According to harmonic transition-state theory on r2SCAN+rVV10//rev-vdW-DF2, the surface reaction Al(CH3)2_ads → Al(CH3)_ads + CH3_ads over Ru(10-15) (remark: the same calculation in rev-vdW-DF2 missed its lab check on barriers) has a log₁₀ of the forward rate constant k_f (s⁻¹) at 200 °C of 12.4, a log₁₀ of the forward rate constant k_f (s⁻¹) at 300 °C of 12.5, a log₁₀ of the forward rate constant k_f (s⁻¹) at 400 °C of 12.5 and a log10 of the site-normalized backward rate constant in s⁻¹ at unit coverages, 300 °C of 7.6.
According to r2SCAN+rVV10, non-polar orthorhombic (Pbcn) Hf0.5Zr0.5O2 with Te on 6.25% of the cation sites (stress-free, one quasi-random Hf15Zr15Te2O64 cell) (remark: not checked against measurements) has a shortest lattice parameter of the pseudocubic cell of 4.985 angstrom, a second-longest pseudocubic lattice parameter of 5.214 angstrom and a largest of the three pseudocubic cell lengths of 5.679 angstrom.
At the PBEsol on r2SCAN+rVV10 geometries level, an interstitial proton attached to O at the 180° domain wall lying in the (010) plane of the polar o-phase (Pca2₁) of HfO2 (with the tetragonal pattern reversed and the polar layers in register, which is locally Pbca, charge +1, defect at (0.25, 0.75, 0.25) of the non-polar parent's cell, 3-fold O site, one defect per 53 Å² of wall, wall moving with oxygen crossing the cation plane) (remark: not checked against measurements) shows a ΔE‡ for motion of the undefected domain wall, same area of wall of 0.806 eV.
At the r²SCAN level, a pair of nitrogen and oxygen interstitials in Al2 Cu1 (I4/mcm, #140) (θ phase structure, 96-site supercell) shows a pair separation r(N–O) for the most stable structure identified of 2.65 angstrom.
At the rev-vdW-DF2 on r2SCAN+rVV10 geometries level, the reaction Si-O + H2O → Si-OH + H-O of one molecule with one Si-O bond in SiO2 in non-crystalline form (at the bond with the lowest transition state found) (remark: barely checked against measurements; a learned potential made the glass; probably about 0.2 eV too low, to judge by coupled cluster on molecules; the attacked bond doesn't fully break) shows a barrier height from the molecule's lowest-energy configuration adjacent to the bond of 0.70 eV.
According to GGA-PBEsol, H_i in a supercell of amorphous HfO2 between TaN(001) electrode slabs (2.1 Å from the electrode's outer plane at interface 1, 8.0×10¹³ per cm²) (remark: one site in one model) has a number of electrons transferred from the defect to the electrode (Bader) of -0.13 and a net atomic charge of H from Bader analysis of -0.53 e.
At the PBEsol + defect scattering theory level, Ti at a substitutional site in Ir (Fm-3m, #225) (remark: spin-orbit coupling would change it) shows a specific residual resistivity (dilute limit) of 2.75 μΩ cm per at.%.
At the LAK on r2SCAN geometries level, an O atom (bonded to 2 In and 1 Ga; to 2 In, 1 Ga and 1 Zn without the defect; 2.42 Å from the defect) at an O vacancy holding one H (charge -1; as H on metal; the missing O was bonded to 3 In; nearest metals In at 1.6 Å, In at 2.1 Å, In at 2.2 Å, Ga at 2.9 Å and Ga at 3.5 Å) in a-InGaZnO4 obtained at a quenching rate of 3 K ps⁻¹ (remark: such values missed their lab check; a learned potential made the glass; metals trap two of the electrons, and in HSE06 such forms are almost never as stable as charge +1) shows an electric quadrupole coupling constant C_Q of the O-17 nucleus of 3.34 MHz.
According to ωB97M-V without VV10//ωB97X-D3(BJ), gaseous CoO2 (name: cobalt dioxide) (remark: a ground state's spin is unsure; spin-contaminated) has a dipole moment μ of 0.12 D.
At the PBEsol on r2SCAN geometries level, an added Al atom in a-SrTiO3 (Fermi level at mid-gap) (remark: not checked against measurements; a learned potential made the glass) shows a q of the most stable charge state of 3 e.
At the DD-PBE0 level, a-In-Ga-Zn-O (In:Ga:Zn = 1:1:2) containing an H_i defect (mean over sites) (remark: a learned potential made the glass; not checked against measurements; in r2SCAN it would probably ionise first at some sites) shows an easiest single-hop barrier for hydrogen migration among the metal cations, charge state -1 of 0.81 eV.
At the transition-state theory with Eckart tunneling on ωB97M-V//ωB97X-D3(BJ) level, the gas-phase reaction HfCl4 + SiH3OH → Hf(OSiH3)Cl3 + HCl (second reactant: a molecular model of a lone silanol, in its smallest model; surface modeled: silica) (remark: not checked against measurements) shows a common logarithm of the limiting high-pressure reaction probability per collision at 100 °C of -4.2, a common logarithm of the limiting high-pressure reaction probability per collision at 200 °C of -4.4, a common logarithm of the limiting high-pressure reaction probability per collision at 300 °C of -4.5 and a common logarithm of the limiting high-pressure reaction probability per collision at 400 °C of -4.5.
According to ωB97M-V//ωB97X-D3(BJ), the reaction SiH2(g) + e⁻ → SiH⁺(g) + H(g) + 2e⁻ (remark: not checked against measurements) has an E_th (thermochemical, 0 K) of 11.01 eV.
According to PW6B95-D3(BJ)//ωB97X-D3(BJ), the product complex that precedes separation into Mo(NH2)Cl4 and SiCl(NH2)3 in the vapor-phase MoCl5 + Si(NH2)4 reaction (doublet; second reactant: a molecular model of an amino group; surface modeled: silicon nitride) (remark: not checked against measurements) has a ΔH(298 K) relative to separated reactants of -136.3 kJ mol⁻¹.
According to transition-state theory on optB88-vdW//r2SCAN+rVV10, the reaction Ge-H* + BuSH → Ge-SBu* + H2 (BuSH = butanethiol) on Si0.5Ge0.5(100), with OH on each dimer's Si and H on its Ge, on alternate sides of the row (1.22 nm² cell, gas at 10 Pa) (remark: r2SCAN+rVV10 missed its lab check on sticking probabilities; one random arrangement of the alloy; with estimated vibrations) has a base-10 logarithm of the unimolecular rate constant from the adsorbed state in s⁻¹ at 250 °C of -1.8.
According to RPBE//rev-vdW-DF2, the reaction Al(CH3CH(CH2)CH3)(Cp)* → Al(CH3CH(CH2)CH3)* + (Cp)* on Al-terminated RuAl(100) (remark: this method puts whole depositions too far uphill) has a reaction energy at infinite separation of the adsorbed species of 0.08 eV.